DFT results

EuHg in R-3m by PET-OMat-S (machine-learned potential) (remark: doubtful: it relaxed to a cell whose proportions differ from the given one's by over 8%) => heat of formation -0.42 eV per atom
HfTiPt2S8 in P2/m by r2SCAN+D3(BJ) (remark: doubtful: it includes the strain energy of another functional's geometry) => heat of formation -1.03 eV per atom
Hf4Ni3Co in Pmmm by PET-OMat-S (machine-learned potential) => heat of formation -0.42 eV per atom
Sc4ZnCuGa2 in P4/mmm by vdW-DF (remark: doubtful: it includes the strain energy of another functional's geometry) => heat of formation -0.48 eV per atom
Ca8BiSbTe4Br2 in C222 by r2SCAN => heat of formation -1.76 eV per atom
Ac2HfN2Te2 in I4/mmm by PBEsol => heat of formation -1.64 eV per atom
In2Ga3P4As in R3m by rSCAN (remark: doubtful: it includes the strain energy of another functional's geometry) => heat of formation -0.41 eV per atom
Ge2MnTe4 in R-3m by mBEEF (remark: doubtful: it includes the strain energy of another functional's geometry) => heat of formation -0.16 eV per atom